Calculations on substitutional K on the Sr site (16-fold site) in Sr5Ga9 (R-3m) (substitution level 1/10) with SOGGA yield a density of states within about 0.4 eV of the Fermi level of 0.421 states/eV per atom.
Calculations on the (11-20) surface of In3Al2Sb5 (R3m) (9.0 Å film) with PBEsol yield a surface energy of 0.47 J/m2.
With r²SCAN, we obtain for a neutral vacant Sc site in Ba3Sc2NbO9 (P-3m1) (30-atom simulation cell, with respect to the elemental phases) a formation energy of 15.59 eV.
With rVV10, we obtain for a neutral vacant Cl site (site 2 of 2) in MoO2Cl2 (Cc) (30-atom simulation cell, with respect to the elemental phases) a formation energy of 1.86 eV.
With optPBE-vdW, we obtain for the (010) surface of InGa3PAs3 (P1) (8.1 Å film) an ionization energy of 5.20 eV.
Calculations on substitutional In on the Sn site in La6SnBi (P4/mmm) (substitution level 1/4) with BEEF-vdW (remark: doubtful: it includes the strain energy of another functional's geometry) yield a substitution energy of 0.77 eV.
With HSEsol, we obtain for a sheet of NiO2 (P63mc) (2 layers) an electron affinity of 6.92 eV.
With r²SCAN, we obtain for substitutional P on the Ge site in stannite Cu2HgGeS4 (I-42m) (substitution level 1/4) a lattice constant a of 5.576 Å, a lattice constant c of 10.19 Å, a mean distance from the doped site to its 4 nearest neighbours of 2.109 Å and a change in volume per atom of -0.441 %.
With HSE06, we obtain for Ir3PtGe4 (Pm) a density of states within about 0.4 eV of the Fermi level of 0.279 states/eV per atom.
With r²SCAN, we obtain for the (100) YMnVSi2 surface (I-4m2) (7.6 Å thick film) (remark: doubtful) a density of states within about 0.2 eV of the Fermi level of 0.575 states/eV per atom, a spin polarisation near the Fermi level of 1.23 % and a largest spin moment on one atom of 3.673 μB.
Calculations on the (111) L12 YbIn3 surface (5.3 Å thick film) with r²SCAN (remark: doubtful) yield a density of states within about 0.2 eV of the Fermi level of 0.732 states/eV per atom.
Calculations on GaAl2PSb2 (Imm2) with PET-OMat-S+D3(BJ) (machine-learned potential) yield a shear modulus (Hill average) of 33.52 GPa, a Young's modulus (Hill average) of 84.97 GPa, a Poisson's ratio (Hill average) of 0.267, a longitudinal speed of sound in a polycrystal of 4.972 km/s, a transverse speed of sound in a polycrystal of 2.801 km/s and an elastic Debye temperature of 314.0 K.